First-principles data

Compound, Symmetry, Functional, Result
trigonal Sr9In3O2, P-3m1, r2SCAN meta-GGA, mean Bader atomic volume of strontium 23.2 Å^3; mean Bader atomic volume of indium 63.3 Å^3; mean Bader atomic volume of oxygen 17.2 Å^3
orthorhombic La2Cu5Si3, Ibam, r2SCAN meta-GGA, mean Bader atomic volume of lanthanum 20.7 Å^3; mean Bader atomic volume of copper 15.1 Å^3; mean Bader atomic volume of silicon 18.1 Å^3
orthorhombic CaGa2O4, Pbcm, r2SCAN meta-GGA, mean Bader atomic volume of calcium 11.2 Å^3; mean Bader atomic volume of gallium 8.6 Å^3; mean Bader atomic volume of oxygen 13.5 Å^3
CuInHfS4, Imma, r2SCAN meta-GGA, mean Bader atomic volume of copper 14.6 Å^3; mean Bader atomic volume of indium 14.8 Å^3; mean Bader atomic volume of hafnium 12.3 Å^3; mean Bader atomic volume of sulfur 25.6 Å^3
tetragonal Sc2AlSi2, P4/mbm, r2SCAN meta-GGA, mean Bader atomic volume of scandium 11.4 Å^3; mean Bader atomic volume of aluminum 13.5 Å^3; mean Bader atomic volume of silicon 25.2 Å^3
monoclinic NiN2Se2, C2/m, r2SCAN+rVV10, mean Bader atomic volume of nickel 10.2 Å^3; mean Bader atomic volume of nitrogen 17.8 Å^3; mean Bader atomic volume of selenium 26.9 Å^3
rhombohedral Ba8Pd3P, R-3m, r2SCAN+rVV10, mean Bader atomic volume of barium 47.7 Å^3; mean Bader atomic volume of palladium 44.2 Å^3; mean Bader atomic volume of phosphorus 42.3 Å^3
Au8InAl2, C2/m, r2SCAN meta-GGA, mean Bader atomic volume of gold 20.6 Å^3; mean Bader atomic volume of indium 16.6 Å^3; mean Bader atomic volume of aluminum 6.3 Å^3
orthorhombic Se, C222_1, r2SCAN+rVV10, mean Bader atomic volume of selenium 29.2 Å^3
trigonal Na2RaCoV2O8, P-3, r2SCAN+U, mean Bader atomic volume of sodium 8.6 Å^3; mean Bader atomic volume of radium 26.3 Å^3; mean Bader atomic volume of cobalt 9.0 Å^3; mean Bader atomic volume of vanadium 7.4 Å^3; mean Bader atomic volume of oxygen 15.4 Å^3
Ni2Ge, P63/mmc, r2SCAN meta-GGA, mean Bader atomic volume of nickel 10.9 Å^3; mean Bader atomic volume of germanium 12.8 Å^3
tetragonal AgCuCdSnSe4, I-4, r2SCAN+rVV10, mean Bader atomic volume of silver 23.4 Å^3; mean Bader atomic volume of copper 15.6 Å^3; mean Bader atomic volume of cadmium 21.8 Å^3; mean Bader atomic volume of tin 22.1 Å^3; mean Bader atomic volume of selenium 30.9 Å^3
orthorhombic NbRh2, Pnma, r2SCAN meta-GGA, mean Bader atomic volume of niobium 12.5 Å^3; mean Bader atomic volume of rhodium 16.3 Å^3
orthorhombic Er2ZrS5, Pnma, r2SCAN meta-GGA, mean Bader atomic volume of erbium 14.6 Å^3; mean Bader atomic volume of zirconium 12.2 Å^3; mean Bader atomic volume of sulfur 23.7 Å^3
WRuIr2, Ama2, r2SCAN meta-GGA, mean Bader atomic volume of tungsten 12.3 Å^3; mean Bader atomic volume of ruthenium 13.6 Å^3; mean Bader atomic volume of iridium 15.6 Å^3
Hf4Pt3Au, Pm, r2SCAN meta-GGA, mean Bader atomic volume of hafnium 13.4 Å^3; mean Bader atomic volume of platinum 24.6 Å^3; mean Bader atomic volume of gold 24.2 Å^3
monoclinic TaFe2Pt8, C2/m, r2SCAN meta-GGA, mean Bader atomic volume of tantalum 11.5 Å^3; mean Bader atomic volume of iron 9.8 Å^3; mean Bader atomic volume of platinum 16.8 Å^3
monoclinic SrCa5Br12, C2/m, r2SCAN+rVV10, mean Bader atomic volume of strontium 19.2 Å^3; mean Bader atomic volume of calcium 13.8 Å^3; mean Bader atomic volume of bromine 41.4 Å^3
trigonal CsV2SbO8, P-3, r2SCAN meta-GGA, mean Bader atomic volume of cesium 35.8 Å^3; mean Bader atomic volume of vanadium 7.8 Å^3; mean Bader atomic volume of antimony 8.7 Å^3; mean Bader atomic volume of oxygen 17.4 Å^3
triclinic C16H28N2O4, P-1, r2SCAN+rVV10, mean Bader atomic volume of carbon 8.7 Å^3; mean Bader atomic volume of hydrogen 6.3 Å^3; mean Bader atomic volume of oxygen 15.5 Å^3; mean Bader atomic volume of nitrogen 9.7 Å^3
tetragonal Ti3RuPd4, P4/mmm, r2SCAN meta-GGA, mean Bader atomic volume of titanium 9.4 Å^3; mean Bader atomic volume of ruthenium 20.5 Å^3; mean Bader atomic volume of palladium 17.9 Å^3
monoclinic SrMgAl, C2/m, r2SCAN meta-GGA, mean Bader atomic volume of strontium 22.7 Å^3; mean Bader atomic volume of magnesium 18.6 Å^3; mean Bader atomic volume of aluminum 45.6 Å^3
WMo2Te2Se2S2, P3m1, r2SCAN+rVV10, mean Bader atomic volume of tungsten 13.6 Å^3; mean Bader atomic volume of molybdenum 14.5 Å^3; mean Bader atomic volume of tellurium 29.1 Å^3; mean Bader atomic volume of selenium 25.8 Å^3; mean Bader atomic volume of sulfur 22.4 Å^3
tetragonal Mo4Rh5Zn, P4/mmm, r2SCAN meta-GGA, mean Bader atomic volume of molybdenum 13.4 Å^3; mean Bader atomic volume of rhodium 15.7 Å^3; mean Bader atomic volume of zinc 11.0 Å^3